We ran r²SCAN with HSE06 band edges on interstitial N in MgGeN2 (I-42d) (in equilibrium with the phases into which the crystal would decompose) (remark: further charges may be stable) and found that its formation energy in the +3 charge state with the Fermi level at the valence band maximum is 2.16 eV.

When Eu(Bi) in Sr2Bi2O2Se3 (C2/m) (defect formation energy minimized over growth conditions) is calculated with r²SCAN with HSE06 band edges, the formation energy in the 0 charge state with the Fermi level at the valence band maximum is 0.69 eV.

When Mn(Sr) in Sr2O(CN2) (R-3m) (defect formation energy minimized over growth conditions) is calculated with r²SCAN with HSE06 band edges, the formation energy in the +2 charge state with the Fermi level at the valence band maximum is -1.07 eV, the formation energy in the +1 charge state with the Fermi level at the valence band maximum is -0.23 eV and the formation energy in the 0 charge state with the Fermi level at the valence band maximum is 1.45 eV.

We ran r²SCAN with HSE06 band edges on Sc(i) in ScInO3 (R-3) (defect formation energy minimized over growth conditions) (remark: further charges may be stable) and found that its formation energy in the +1 charge state with the Fermi level at the valence band maximum is 1.95 eV.

When La(Ba) in benitoite-type BaSnSi3O9 (defect formation energy minimized over growth conditions) is calculated with r²SCAN with HSE06 band edges (remark: further charges may be stable), the formation energy in the +1 charge state with the Fermi level at the valence band maximum is -2.56 eV and the formation energy in the -1 charge state with the Fermi level at the valence band maximum is 6.98 eV.

When Fe(i) in cubic scandium(III) oxide (defect formation energy minimized over growth conditions) is calculated with r²SCAN with HSE06 band edges (remark: further charges may be stable), the formation energy in the +1 charge state with the Fermi level at the valence band maximum is -0.05 eV.

We ran r²SCAN with HSE06 band edges on Al(Zn) in double perovskite Sr2ZnMoO6 (I4/m) (defect formation energy minimized over growth conditions) (remark: further charges may be stable) and found that its formation energy in the 0 charge state with the Fermi level at the valence band maximum is 0.06 eV.

When Cl(O) in cubic antiperovskite K3OI (defect formation energy minimized over growth conditions) is calculated with r²SCAN+rVV10 with HSE06 band edges (remark: further charges may be stable), the formation energy in the +1 charge state with the Fermi level at the valence band maximum is -1.12 eV and the formation energy in the 0 charge state with the Fermi level at the valence band maximum is 1.18 eV.

We ran r²SCAN+rVV10 with HSE06 band edges on S(N) in alpha-titanium nitride iodide (assuming phase equilibrium with the bulk decomposition products) (remark: further charges may be stable) and found that its formation energy in the +1 charge state with the Fermi level at the valence band maximum is 0.60 eV.

We ran r²SCAN with HSE06 band edges on Nb on Mo's site in LiInMo3O8 (P3m1) (in the growth that favours it most) and found that its formation energy in the +1 charge state with the Fermi level at the valence band maximum is 0.09 eV, its formation energy in the 0 charge state with the Fermi level at the valence band maximum is 1.05 eV and its formation energy in the -1 charge state with the Fermi level at the valence band maximum is 2.67 eV.

When Ni(W) in Ca3WO6 (tricalcium tungstate) (R-3) (3a site at x = 0, y = 0, z = 0, growth conditions giving the lowest defect formation energy) is calculated with r²SCAN with HSE06 band edges, the formation energy in the +1 charge state with the Fermi level at the valence band maximum is 2.61 eV, the formation energy in the 0 charge state with the Fermi level at the valence band maximum is 3.57 eV, the formation energy in the -1 charge state with the Fermi level at the valence band maximum is 4.82 eV, the formation energy in the -2 charge state with the Fermi level at the valence band maximum is 7.00 eV, the formation energy in the -3 charge state with the Fermi level at the valence band maximum is 11.27 eV and the formation energy in the -4 charge state with the Fermi level at the valence band maximum is 16.02 eV.

When Al on Ti's site in MgTi2O2(PO4)2 (P21/c) (in the growth that favours it most) is calculated with r²SCAN with HSE06 band edges, the formation energy in the 0 charge state with the Fermi level at the valence band maximum is 1.80 eV.

When Ca(i) in K2NiF4-type calcium orthogermanate (defect formation energy minimized over growth conditions) is calculated with r²SCAN with HSE06 band edges (remark: further charges may be stable), the formation energy in the +2 charge state with the Fermi level at the valence band maximum is -1.17 eV.

We ran r²SCAN with HSE06 band edges on O(i) in BaHf(PO4)2 (C2/m) (defect formation energy minimized over growth conditions) (remark: further charges may be stable) and found that its formation energy in the +2 charge state with the Fermi level at the valence band maximum is 0.87 eV and its formation energy in the +1 charge state with the Fermi level at the valence band maximum is 1.03 eV.

When interstitial Ti in HfTiO4 (P-1) (in the growth that favours it most) is calculated with r²SCAN with HSE06 band edges (remark: further charges may be stable), the formation energy in the +1 charge state with the Fermi level at the valence band maximum is -1.25 eV.

We ran r²SCAN with HSE06 band edges on Mn on In's site in In2S3 (R-3c) (in the growth that favours it most) and found that its formation energy in the +4 charge state with the Fermi level at the valence band maximum is 0.56 eV, its formation energy in the +3 charge state with the Fermi level at the valence band maximum is 0.31 eV, its formation energy in the +2 charge state with the Fermi level at the valence band maximum is 0.26 eV, its formation energy in the +1 charge state with the Fermi level at the valence band maximum is 0.04 eV and its formation energy in the 0 charge state with the Fermi level at the valence band maximum is 0.91 eV.

We ran r²SCAN with HSE06 band edges on W(Nb) in corundum-type Mg4Nb2O9 (defect formation energy minimized over growth conditions) and found that its formation energy in the +1 charge state with the Fermi level at the valence band maximum is -3.45 eV, its formation energy in the 0 charge state with the Fermi level at the valence band maximum is 0.85 eV and its formation energy in the -1 charge state with the Fermi level at the valence band maximum is 5.49 eV.

When S(O) in cubic indium sesquioxide (defect formation energy minimized over growth conditions) is calculated with r²SCAN with HSE06 band edges (remark: further charges may be stable), the formation energy in the +3 charge state with the Fermi level at the valence band maximum is -1.57 eV, the formation energy in the +2 charge state with the Fermi level at the valence band maximum is -1.42 eV, the formation energy in the +1 charge state with the Fermi level at the valence band maximum is 0.41 eV and the formation energy in the 0 charge state with the Fermi level at the valence band maximum is 1.56 eV.

When Ti(Nb) in Ba2LaNbO6 (C2/m) (defect formation energy minimized over growth conditions) is calculated with r²SCAN with HSE06 band edges, the formation energy in the -1 charge state with the Fermi level at the valence band maximum is 2.69 eV.

When F on O's site in Ba(OH)Br (Pnma) (in the growth that favours it most) is calculated with r²SCAN with HSE06 band edges, the formation energy in the +1 charge state with the Fermi level at the valence band maximum is -0.92 eV.

We ran r²SCAN with HSE06 band edges on Mn on Sn's site in Be2SnGeP4 (I-4) (in the growth that favours it most) and found that its formation energy in the +1 charge state with the Fermi level at the valence band maximum is 1.46 eV and its formation energy in the 0 charge state with the Fermi level at the valence band maximum is 1.51 eV.

We ran r²SCAN with HSE06 band edges on Si(Ta) in Ta3N5 (tantalum(V) nitride) (Cmcm) (Wyckoff site 8f, x = 0, y = 0.13, z = 0.56, chemical potentials fixed by the decomposition phases) (remark: further charges may be stable) and found that its formation energy in the +3 charge state with the Fermi level at the valence band maximum is 0.00 eV and its formation energy in the +2 charge state with the Fermi level at the valence band maximum is 1.08 eV.

We ran r²SCAN with HSE06 band edges on Pm(Ba) in palmierite-type barium orthovanadate (6c site at fractional coordinates (0, 0, 0.21), growth optimized for forming this defect) and found that its formation energy in the +1 charge state with the Fermi level at the valence band maximum is -2.74 eV, its formation energy in the 0 charge state with the Fermi level at the valence band maximum is 1.83 eV and its formation energy in the -1 charge state with the Fermi level at the valence band maximum is 7.28 eV.

We ran r²SCAN with HSE06 band edges on Sn(Sb) in RbSbBrF3 (P-1) (defect formation energy minimized over growth conditions) (remark: further charges may be stable) and found that its formation energy in the +1 charge state with the Fermi level at the valence band maximum is -0.47 eV and its formation energy in the 0 charge state with the Fermi level at the valence band maximum is 1.23 eV.

We ran r²SCAN+rVV10 with HSE06 band edges on Mn(Ca) in BaCa5Te6 (C2/m) (defect at 2d (0, 0.5, 0.5), synthesis conditions under which it forms most readily) and found that its formation energy in the +2 charge state with the Fermi level at the valence band maximum is 0.98 eV, its formation energy in the +1 charge state with the Fermi level at the valence band maximum is 0.53 eV and its formation energy in the 0 charge state with the Fermi level at the valence band maximum is 0.60 eV.

When Mo(V) in CaV2O6 (calcium metavanadate) (C2/m) (defect formation energy minimized over growth conditions) is calculated with r²SCAN with HSE06 band edges (remark: further charges may be stable), the formation energy in the +1 charge state with the Fermi level at the valence band maximum is -2.25 eV and the formation energy in the 0 charge state with the Fermi level at the valence band maximum is 1.14 eV.

We ran r²SCAN+rVV10 with HSE06 band edges on Fe(Te) in Bi6TeO12 (R-3) (defect formation energy minimized over growth conditions) (remark: further charges may be stable) and found that its formation energy in the +2 charge state with the Fermi level at the valence band maximum is 1.12 eV, its formation energy in the +1 charge state with the Fermi level at the valence band maximum is 1.70 eV, its formation energy in the 0 charge state with the Fermi level at the valence band maximum is 3.04 eV, its formation energy in the -1 charge state with the Fermi level at the valence band maximum is 3.16 eV, its formation energy in the -2 charge state with the Fermi level at the valence band maximum is 4.74 eV and its formation energy in the -3 charge state with the Fermi level at the valence band maximum is 6.37 eV.

We ran r²SCAN with HSE06 band edges on C on O's site in TeO2 (Fdd2) (in the growth that favours it most) and found that its formation energy in the +3 charge state with the Fermi level at the valence band maximum is -1.75 eV.

When Fe(Zn) in Zn2TaN3 (Cmc2_1) (assuming phase equilibrium with the bulk decomposition products) is calculated with r²SCAN with HSE06 band edges, the formation energy in the +4 charge state with the Fermi level at the valence band maximum is -0.61 eV.

We ran r²SCAN with HSE06 band edges on Mo(V) in BaV8O21 (P-1) (Wyckoff 2i, x = 0.46, y = 0.18, z = 0.08, growth conditions giving the defect its lowest formation energy) (remark: further charges may be stable) and found that its formation energy in the +1 charge state with the Fermi level at the valence band maximum is -2.13 eV and its formation energy in the 0 charge state with the Fermi level at the valence band maximum is 0.17 eV.

We ran r²SCAN+rVV10 with HSE06 band edges on Cu(i) in Au2O(SeO3)2 (Pba2) (assuming phase equilibrium with the bulk decomposition products) (remark: further charges may be stable) and found that its formation energy in the +1 charge state with the Fermi level at the valence band maximum is 0.21 eV.

When Si(Ge) in BaGeSi3O9 (P-6c2) (defect formation energy minimized over growth conditions) is calculated with r²SCAN with HSE06 band edges, the formation energy in the 0 charge state with the Fermi level at the valence band maximum is 0.21 eV.